Computed values

Crystal & System & Theory & Remark & ¹⁷O quadrupole coupling constant (C_Q) [MHz] \\
\hline
a-InGaZnO$_4$ obtained at a quenching rate of 3 K ps⁻¹ & O atom (bonded to 2 In and 2 Ga; 2.87 Å from the defect) at an O vacancy (charge 0; the missing O was bonded to 3 In and 1 Zn; nearest metals Zn at 1.7 Å, In at 1.8 Å, In at 2.6 Å, In at 3.1 Å and In at 3.3 Å) & HSE06 on r²SCAN geometries & such values missed their lab check; a learned potential made the glass; the sign means little, as η is near 1 & -1.43 \\